Simulation summary

According to r²SCAN, an O atom (bonded to 2 In, 1 Ga and 1 Zn; 2.78 Å from the defect) at interstitial H (charge -1; as a hydroxyl; nearest metals Zn at 2.4 Å, Zn at 2.5 Å, Ga at 2.5 Å, Ga at 2.5 Å and In at 2.8 Å) in amorphous InGaZnO4 (remark: such values missed their lab check; a learned potential made the glass; metals trap two of the electrons, and in HSE06 such forms are almost never as stable as charge +1; the sign means little, as η is near 1) has a quadrupole coupling C_Q of ¹⁷O of 1.79 MHz and a field-gradient asymmetry η of 0.93.
According to r²SCAN, a Zn atom (bonded to 4 O; 3.40 Å from the defect) at interstitial H (charge -1; as a hydroxyl; nearest metals In at 2.6 Å, In at 2.6 Å, Ga at 2.6 Å, In at 3.0 Å and In at 3.1 Å) in a-InGaZnO (In:Ga:Zn = 2:1:1) (remark: such values missed their lab check; a learned potential made the glass; it may ionize in a larger cell; metals trap two of the electrons, and in HSE06 such forms are almost never as stable as charge +1; includes a lasting rearrangement of the glass) has a quadrupole coupling C_Q of ⁶⁷Zn of 18.4 MHz and a field-gradient asymmetry η of 0.49.